First-principles data

Task: estimate the HSE06 result for W$_2$MnTe$_4$Se$_2$ (P3m1) (remark: not the ground state).
Answer: near-Fermi-level density of states (DOS, window half-width ≈ 0.2 eV) 0.089 states/eV per atom, spin polarization near E$_F$ 92.94 % and maximum spin magnetic moment on a single atom 3.984 μB

Q: What does HISS give for Ba$_2$Au$_6$Tl$_5$Pb (Pm)?
A: The calculated energy band gap is 0.00 eV.

Measurements on unstrained NaSbO3 (brizziite, R-3) find a density of 4.82 g/cm³ (specific gravity).
Q: What does r2SCAN give for NaSbO$_3$ (Cmcm) (-1% uniaxial strain along [010])?
A: The lattice parameter a is 7.638 Å, the cell length b is 7.640 Å, the c lattice constant is 7.769 Å, the density ρ is 5.648 g/cm³, the mean NN distance is 2.047 Å and the d$_{min}$(Sb–first shell) is 1.962 Å.

Task: estimate the HSE06 result for NiTa$_2$Cl$_{12}$ (P$\bar{1}$) (-3.6% uniaxial strain along [100]).
Answer: maximum spin magnetic moment on a single atom 1.695 μB

Q: What does PET-OMat-S (machine-learned potential) give for HfTiAu2 (C2/m) (+3.6% uniaxial strain along [100])?
A: The mean atomic volume is 18.5 Å^3/atom.

Q: What does HSE12 give for Pb$_2$Si$_2$CGe$_3$ (Cmm2)?
A: The calculated energy band gap is 0.00 eV.

Task: estimate the PBEsol result for Sr$_2$Ag$_2$CoO$_2$Se$_2$ (I4/mmm).
Answer: polycrystalline transverse sound velocity 2.206 km s⁻¹ and Debye temperature from elastic constants 283.7 K

Task: estimate the PBEsol result for V$_4$CrCo$_3$ (P4/mmm) (-2% biaxial strain in the (001) plane).
Answer: mean atomic volume 11.5 Å^3/atom

Task: estimate the GW (G₀W₀@r²SCAN) result for ZnY$_2$SnN$_4$ (I$\bar{4}$2m).
Answer: calculated min. direct gap 2.552 eV

Task: estimate the r2SCAN result for Zr$_4$MoGe$_3$ (I4/mcm).
Answer: mean atomic volume 18.5 Å^3/atom

Q: What does PBEsol give for CoPd$_2$PtTe$_6$ (R$\bar{3}$)?
A: The heat of formation is -0.30 eV atom⁻¹.

Task: estimate the r2SCAN result for Cr$_2$TaMoC$_4$ (Pmm2) (-1.5% uniaxial strain along [010]).
Answer: longest center-to-vertex distance in the Ta coordination polyhedron 2.227 Å and mean ε$_{trans}$ 0.359 %

Q: What does PBEsol give for Ir$_3$Ge (Fm$\bar{3}$m)?
A: The near-Fermi-level density of states (DOS, window half-width ≈ 0.2 eV) is 1.523 states/eV per atom and the average band velocity magnitude at E$_F$ is 2.345 10⁵ m/s.

Q: What does rev-vdW-DF2 give for ZnHgSe$_2$ (P2$_1$/m)?
A: The heat of formation is -0.32 eV atom⁻¹.

Task: estimate the SevenNet-0 (machine-learned potential) result for LuHOSe (P2$_1$/m).
Answer: mean atomic volume 15.9 Å^3/atom

Q: What does SevenNet-l3i5 (machine-learned potential) give for Ca$_3$NiN$_3$ (Cmcm)?
A: The heat of formation is -0.60 eV atom⁻¹.